Computed values

* hydroxylated monoclinic ZrO2(-111) surface (4.5 bridging OH/nm²), surface Zr atom (bonded to 6 O, and to O of the adsorbate; 1.2 Å below the adsorbate-free surface's top heavy atom) beside intact adsorbed benzaldehyde, coverage 0.75 × 10¹⁴ cm⁻²: r2SCAN+rVV10 (remark: a bond of the surface opens) shortest bond length Zr-O 2.12 Å, longest bond length Zr-O 2.25 Å, bond length Zr-O (to the adsorbate) 2.08 Å